Simulation summary

Formula & Case & Theory & min. nonbonded d(H···S), H in adsorbate, S in surface [angstrom] \\
\hline
SiH2(NHtBu)2 adsorbed on a free monolayer of WS2 & adsorbed as the whole molecule, 0.72 per square nanometre & r2SCAN+rVV10 & 2.79 \\